Calculated properties

We ran r2SCAN on an aluminum-for-manganese substitution in MnCsAs (#129) (site fraction 1/8) and found that its maximum local spin moment is 4.194 μB.
We ran PBEsol on MnSn₂Te₄ (#12) and found that its smallest interatomic separation is 2.711 angstrom.
When Al₄Ga₃MgBa₂ (#115) is calculated with HSE06, the near-Fermi-level density of states (DOS, window half-width ≈ 0.4 eV) is 0.225 states/eV per atom.
When a tellurium-for-sulfur substitution (site 2 of 3) in Nb₂PdS₆ (#12) (site fraction 1/18) is calculated with HSE06+D3(BJ), the substitution energy is 1.13 eV.